Q: What does r2SCAN give for the interstitial-type Frank partial dislocation in boron arsenide in F-43m (Burgers vector b = 1/3⟨111⟩, dislocation line ∥ ⟨110⟩, stacking fault plane (111), most stable core found, periodic dipole array, core–core distance 17 Å) (remark: not checked against measurements; the cell has little or no gap, so it may not be converged)?
A: The smallest B-As bond distance at the B core is 1.95 Å, the d_max(B–As) at the B core is 2.34 Å, the d_min(B-B) at the B core is 1.65 Å and the length of the most extended boron–boron bond at the boron core is 1.98 Å.

Q: What does LAK on r2SCAN geometries give for an O atom (bonded to 3 In; 2.86 Å from the defect) at an O vacancy holding one H (charge +1; as H on metal; the missing O was bonded to 3 In; nearest metals In at 2.1 Å, In at 2.2 Å, In at 2.3 Å, In at 3.5 Å and In at 3.8 Å) in amorphous In-Ga-Zn oxide (In:Ga:Zn = 10:1:1) (remark: such values missed their lab check; a learned potential made the glass)?
A: The ¹⁷O quadrupole coupling constant (C_Q) is 5.43 MHz.

Task: estimate the r2SCAN result for titanium nitride in Fm-3m (relaxed [111] tensile loading at a fixed hydrostatic pressure of 4 GPa, with the pressurized crystal as the stress and strain reference).
Answer: ΔH at tensile strain ε = 1% 1.4 meV per atom, ΔH at tensile strain ε = 2.5% 8.4 meV per atom, ΔH at tensile strain ε = 5% 33.0 meV per atom, ΔH at tensile strain ε = 7.5% 72.8 meV per atom, ΔH at tensile strain ε = 10% 126.9 meV per atom and ΔH at tensile strain ε = 12.5% 194.6 meV per atom

Task: estimate the ωB97M-V//ωB97X-D3(BJ) result for gaseous HfCp(NMe2)2 (name: (cyclopentadienyl)bis(dimethylamido)hafnium).
Answer: energy change on structural relaxation of the cation after vertical ionization -0.25 eV

Q: What does PW6B95-D3(BJ)//ωB97X-D3(BJ) give for the ligand redistribution GaF3(g) + TiCl4(g) → GaClF2(g) + TiCl3F(g) (remark: not checked against measurements)?
A: The ΔH of reaction at 298 K is -55.8 kJ mol⁻¹.

Task: estimate the RPBE result for Al_Ni-V_Ni pair in Ni5Al3 in Cmmm (cell chosen so that a < b) (remark: the same calculation in r2SCAN missed its lab check on diffusion in compounds).
Answer: c-axis migration barrier 1.69 eV, activation energy for diffusion along c (formation + migration), stoichiometric crystal at 300 °C 2.99 eV and migration energy along c, referenced to the lowest-energy metastable state on the migration path 1.64 eV

Q: What does r2SCAN ΔSCF give for H_{i} in monoclinic zirconia in P2_1/c (charge -1, atom: O with 4 Zr at 2.10 to 2.32 Å, 2.2 Å from the defect) (remark: such values missed their lab check)?
A: The O 1s core-level shift relative to the same site in the perfect crystal is -0.50 eV, the O 1s core-level shift with respect to the site-averaged pristine bulk value is -0.28 eV, the initial-state contribution to the O 1s core-level shift relative to the same site in the perfect crystal is -0.45 eV and the screening contribution to the O 1s binding-energy shift with respect to the corresponding site in the pristine crystal is -0.05 eV.

Q: What does r2SCAN+rVV10//rev-vdW-DF2 give for TiI4 on Al-terminated Al3Ti(110) (remark: the same calculation in rev-vdW-DF2 missed its lab check on binding energies; may include the slab's own magnetism)?
A: The free energy of adsorption with harmonic vibrational contributions at 200 °C and 10 Pa is -1.28 eV, the free energy of adsorption with harmonic vibrational contributions at 300 °C and 10 Pa is -1.01 eV and the free energy of adsorption with harmonic vibrational contributions at 400 °C and 10 Pa is -0.73 eV.